Computed values

Cu3Au-type InNi₃, +1.2% uniaxial strain along [001]; WC; D(E) averaged from about 0.2 eV below to about 0.2 eV above E_F 1.031 states/eV per atom; mean Fermi velocity ⟨v_F⟩ 2.306 10⁵ m/s; spin polarisation near the Fermi level -47.61 %; largest atomic spin magnetic moment 0.258 μ_B
PtS₃SnTe in P3m1; r²SCAN-L (remark: doubtful: it includes the strain energy of another functional's geometry); heat of formation -0.3 eV/atom
Ca3MgPBiI2 in Pm; GGA-PBEsol; heat of formation -1.2 eV/atom
CdO₃Sr₂ in Immm; evGW0@PBEsol; calculated bandgap 3.2 eV
As₃GaIn₃N in Cm; HISS (remark: doubtful: the cell and its end members may not have kept one structure); energy relative to the composition-weighted average of Ga₄NAs₃ and In₄NAs₃ in their Cm forms 91.12 meV per atom
Cd₄Hg₂SeTe₅ in P3m1; GAM; frequency of the lowest Γ-point optical mode (negative values denote imaginary frequencies) 15.59 cm^-1
GaMgPdRh in F4̄3m; optB88-vdW; V/N 15 Å3/atom
InNa₃P₂ in Ibam, -2% biaxial strain in the (001) plane; r2SCAN meta-GGA; E_strained − E_unstrained 2.520 meV per atom; half-trace of the in-plane stress tensor (compression negative) -0.804 GPa
MgIn₂Te₄ (magnesium indium telluride) in P4̄2m; GGA-PBEsol (remark: doubtful); static dielectric constant κ 12
NaLuO2 in P63/mmc, +2% uniaxial strain along [1-100], other dimensions held; GGA-PBEsol; frequency of the lowest Γ-point optical mode (negative values denote imaginary frequencies) 28.61 cm^-1; orientationally averaged electronic relative permittivity ε_r,∞ 3.730; mean long-wavelength refractive index 1.931
Sr2ZnSbBi in Cmc21; PET-OMat-S (machine-learned potential); V/N 34 Å3/atom
Ba₂Mg in I4/mmm; GGA-PBEsol; heat of formation 0.0 eV/atom